Simulation summary

gas-phase dissociation Mo(NMe2)3⁻ → Mo(NMe2)2⁻ + NMe2; ωB97M-V//ωB97X-D3(BJ) (remark: not checked against measurements); dissociation energy at 0 K: 2.79 eV
the aqueous equilibrium [Pd(H2O)4]²⁺ + C2O4²⁻ ⇌ [Pd(C2O4)(H2O)2] + 2 H2O, ligand, in any protonation state: oxalate; ωB97M-V/SMD//B3LYP-D4 with no outer waters (remark: this method missed its lab check; the method's mean absolute error on like measurements is 8.1 log units); lg K for complex formation at 25 °C: 24.5; ΔrG⦵(25 °C): -140.0 kJ/mol
bare Cu(111), reaction RuO4 → RuO4* (between the inhibitors) at a full inhibitor layer of trichloro(propyl)silane (bound by Si(nPr)Cl3 → SiC3H7Cl2* + Cl*; 2.0 per nm²), 1.48 nm² cell, gas at 10 Pa; transition-state theory on rev-vdW-DF2//r2SCAN+rVV10 (remark: not checked against measurements; from a constrained structure, not a true saddle; the inhibitors move aside, over an unknown barrier; the top may be a constrained point on the way into the layer; with estimated vibrations); log₁₀ of the net reaction rate per surface site (s⁻¹) at 150 °C, side reactions ignored: 1.8; log₁₀ of the net reaction rate per surface site (s⁻¹) at 250 °C, side reactions ignored: 1.5; log₁₀ of the net reaction rate per surface site (s⁻¹) at 350 °C, side reactions ignored: 1.4
amorphous InGaZnO4, Zn atom (bonded to 4 O at 1.91 to 1.99 Å), defect-free, quenched sample 1; r2SCAN with semicore states (remark: such values missed their lab check; a learned potential made the glass); ⁶⁷Zn NQCC (C_Q): 22.7 MHz
hydrolysis of the Sn–O bond in the SnO2 cluster model Sn(OH)3-OSn(OH)3 by H2O in aqueous solution, no further explicit waters, etchant at 1 mol/L, hydrolysis; ωB97M-V/SMD//B3LYP-D4 (remark: this method missed its lab check; includes the metal's uptake of water; the metal may hold too few waters; forms with a further bridge, which can be much lower, were left out); ΔE_elec of the reactant complex vs. separated reactants: -48.6 kJ/mol; electronic activation energy ΔE‡ for breaking the Sn–O bond, referenced to infinitely separated reactants: -18.4 kJ/mol; electronic energy of the product complex relative to the isolated reactants: -23.8 kJ/mol
Al [No. 225], nickel replacing aluminum at the intrinsic stacking fault on the (111) plane, bulk site taken as the zero of energy; RPBE on rescaled r2SCAN geometries (VASP) (remark: not checked against measurements); site energy ΔE in a hexagonal (ABA) stacking environment, 1.2 Å from the central plane of the planar defect: 0.070 eV; site energy at 3.5 Å from the fault center (cubic stacking): 0.068 eV; site energy at 5.8 Å from the fault center (cubic stacking): -0.046 eV
amorphous SiO2 surface with an OH density of 4.1 nm⁻², reaction C3H9Si* + NH3 → C3H11NSi + H* at a full inhibitor layer of (dimethylamino)trimethylsilane (bound by SiMe3(NMe2) + H* → SiC3H9* + C2H7N; 2.8 per nm²), lateral cell area: 1.45 nm²; ωB97M-V//r2SCAN+rVV10 (remark: r2SCAN+rVV10 missed its lab check on layers' densities and losses; one patch of a glass that a learned potential made; the slab has a lower form); ETS − EIS, with the adsorbed state as initial state (IS): 1.30 eV; transition-state energy relative to the separated reactants: 0.94 eV; reaction energy to the adsorbed products, relative to the separated reactants: 0.34 eV; reaction energy between isolated reactants and isolated products: 1.10 eV; product desorption energy: 0.77 eV
CH3CC adsorbed on Mo(110); rev-vdW-DF2; q_ads (Bader): -1.27 e; ΔWF on adsorption, 1.12 nm² per adsorbate: -0.24 eV; highest harmonic vibrational frequency of the adsorbate: 2991 cm^-1
RuAl(210) slab [No. 221], vicinal of (110), no reconstruction, lowest-energy step termination at mid-range μ in PBEsol, lowest CN = 8 (Al), Al step excess of +0.5 atoms per period over bulk and terrace contributions; DFT (PBEsol) (remark: not checked against measurements); work function Φ: 4.35 eV
NH2/OH/NH-terminated amorphous Si2N2O (1.7, 3.4 and 3.4 groups/nm², respectively), reaction N-H* + Hf(NEtMe)4 → N-Hf(NEtMe)3* + HNEtMe (Hf(NEtMe)4 = tetrakis(ethylmethylamido)hafnium), in-plane cell area 1.18 nm², pressure of the gas 10 Pa; transition-state theory on HSE06-D3(BJ)//r2SCAN+rVV10 (remark: r2SCAN+rVV10 missed its lab check on sticking probabilities; crowded by its periodic images; its edge-sharing tetrahedra may be unusually reactive; one patch of a glass that a learned potential made; the slab has a lower form; with estimated vibrations); decadic logarithm of the rate coefficient in s⁻¹ for reaction out of the adsorbed state at 250 °C: 5.0
WSi2 [No. 139], C11b-type, uniaxial deformation normal to the (110) plane, zero transverse strain; DFT (r2SCAN); stiffness of the softest long-wavelength acoustic mode at a tensile strain of 6%: 134.3 GPa; stiffness of the softest long-wavelength acoustic mode at a tensile strain of 9%: 118.0 GPa
fluorinated α-Al2O3(1-102), with 8.2 terminal F and 8.2 bridging F per nm², band of the Al-F stretch of F bonded to Al (mixed with the motion of the slab's own bonds; the higher in wavenumber of 2 such; one mode per cell), lateral cell size 1.2 nm²; r2SCAN+rVV10 (remark: not checked against measurements); IR intensity per cell with the field normal to the surface: 610 km/mol
Co(CO)(NO) on Co/Si-terminated CoSi(100) in the presence of preadsorbed silicon (15.4 × 10¹⁴ atoms/cm²), simulation cell of 1.17 nm² in the surface plane; rev-vdW-DF2 (remark: this method missed its lab check on clean surfaces; the surface itself rearranges; the layer rearranges into a higher form than its reference, and a lower one may exist); formation energy E_f with respect to solid cobalt and gaseous CH4, H2O, NH3 and H2: 2.92 eV; adsorption energy penalty vs. the clean surface (positive = weaker binding): 0.12 eV
a-InGaZnO (In:Ga:Zn = 2:1:2), O atom (bonded to 2 In and 2 Zn; 3.59 Å from the defect) at an O vacancy holding two H (charge +2; as one H on metal and a hydroxyl; the missing O was bonded to 3 In and 1 Ga; nearest metals Ga at 1.8 Å, In at 2.3 Å, In at 2.5 Å, In at 2.5 Å and Ga at 3.6 Å); HSE06 on r2SCAN geometries (remark: such values missed their lab check; a learned potential made the glass; the sign means little, as η is near 1); nuclear quadrupole coupling constant C_Q of ¹⁷O: 2.11 MHz
hydroxylated m-ZrO2(-111) (4.5 bridging OH nm⁻²), etch step *Zr + *OH + HCl(g) + H2O(g) → *Zr-Cl + H2O(g) + H2O(g) (HCl turning OH into H2O, with H2O as the proton's relay), lateral cell area of 1.33 nm²; rev-vdW-DF2//r2SCAN+rVV10 (remark: not checked against measurements; a better way to the gas may need less); ΔE_des for both gaseous products: 2.12 eV
gaseous SiH3O, name: siloxy radical; ωB97M-V//ωB97X-D3(BJ); adiabatic electron affinity EA_ad: 3.17 eV
vacancy-compensated Ge-doped zinc-blende AlN (Ge on 18.8% and vacancies on 6.25% of cation sites), relaxed lattice parameters and positions (zero stress), one Al36Ge9N48 SQS, no configurational averaging; r2SCAN+rVV10 (remark: not checked against measurements); a-axis length: 4.380 angstrom
glassy TiO2, reaction Ti-O + NH3 → Ti-NH2 + H-O of one molecule with one Ti-O bond, a single typical 1.92 Å bond between the attacked Ti (bound to 6 O) and the leaving O (bound to 3 Ti, angles to the bond 97° and 155°); rev-vdW-DF2 on r2SCAN+rVV10 geometries (remark: barely checked against measurements; a learned potential made the glass; other bonds change too; probably about 0.2 eV too low, to judge by coupled cluster on molecules; the search is unsure in glasses with a metal; the attacked bond doesn't fully break); transition state energy ETS (referenced to the free gas and pristine glass): 2.22 eV; energy barrier relative to the most stable pre-reaction complex at the bond: 0.58 eV
clean TiN (100) facet, reaction MoCl5 → MoCl4* + Cl* at a full inhibitor layer of CF3COOH (bound by CF3COOH → C2O2F3* + ½ H2; 5.6 per nm²), less one molecule per cell,, lateral cell area: 1.78 nm²; optB88-vdW//r2SCAN+rVV10 (remark: not checked against measurements); transition-state energy relative to the separated reactants: -1.28 eV; change in transition-state energy on inhibition, inhibited minus uninhibited, most favourable site on each surface: 3.79 eV; reaction energy to the adsorbed products, relative to the separated reactants: -1.33 eV
amorphous In-Zn-O with In:Zn = 2:1, O atom (bonded to 3 In and 1 Zn at 2.02 to 2.24 Å), pristine, quenched model 1; r2SCAN with semicore states (remark: such values missed their lab check; a learned potential made the glass); nuclear quadrupole coupling constant C_Q of ¹⁷O: -2.07 MHz
MgAg2In [No. 225]; DFT (PBEsol) (remark: not checked against measurements; the lattice has imaginary phonons at 295 K in one or more functionals); specific Sharvin conductance, (001) plane: 0.635 ×10¹⁵ S/m²; specific Sharvin conductance, (110) plane: 0.624 ×10¹⁵ S/m²; specific Sharvin conductance, (111) plane: 0.648 ×10¹⁵ S/m²; orientation-averaged ballistic conductance per unit area: 0.634 ×10¹⁵ S/m²
gas-phase insertion reaction of SiH2 with ScCl3 giving Sc(SiH2Cl)Cl2; PW6B95-D3(BJ)//ωB97X-D3(BJ) (remark: the same calculation in ωB97M-V missed its lab check on transition metals' reaction enthalpies; the bond is only partly broken in the product); ΔH of reaction at 298 K: -171.6 kJ/mol
L11 AgSbTe2, cell and coordinates from the r²SCAN meta-GGA; DFT (r2SCAN) (remark: without dispersion, so weakly bound layers or chains may lie too far apart; the lattice has imaginary phonons at 295 K in one or more functionals); ρ₀λ product along a (constant mean free path approximation): 46.4 ×10⁻¹⁶ Ω m²; ρλ along the c axis at constant λ: 47.6 ×10⁻¹⁶ Ω m²; ρλ product (constant mean free path, from the direction-averaged conductivity): 46.8 ×10⁻¹⁶ Ω m²
Si2CN4 [Aea2], interstitial Cl; DD-RSH-CAM; d_min(Cl–N), q = +1: 1.74 angstrom; d_min(Cl–N), q = 0: 2.40 angstrom; d_min(Cl–C), q = -1: 1.89 angstrom